1. HF + CF₃COOH (T = 215 °C, p = 20000 Pa): B3LYP-D3(BJ) saddle energies with OrbMol vibrations in Eyring rates (remark: the pressure is the additive's, beside 1,000 Pa of HF) nitride etch rate via the additive pathway normalized to the total nitride etch rate 1, log₁₀ of the nitride etch rate (ER) in nanometers per minute -0.67, log₁₀(selectivity for nitride) 5.78